Simulation summary

Compound; Space group; System; Method; Result
Li₃B₂Cl₉; P2₁; -; r2SCAN+rVV10; net magnetic moment μ 0.00 μB per atom
ZnWMoO7; P21; -; r2SCAN; heat of formation -2.04 eV/atom
K3Mn2P2F; I4/mmm; start: HSE06; spin-polarised G0W0@HSE06 (with PBE+U's spin-orbit coupling added); "fundamental gap from one-shot GW on top of HSE06 including spin–orbit effects 1.62 eV; exchange splitting of the conduction band minimum from G0W0 on top of HSE06 including spin-orbit coupling 0.00 eV; offset of the lowest unoccupied d level above the conduction band edge from HSE06-based G₀W₀ including spin-orbit coupling 0.77 eV"
BaTe3; P-421m; -; r2SCAN+rVV10; net magnetic moment μ 0.00 μB per atom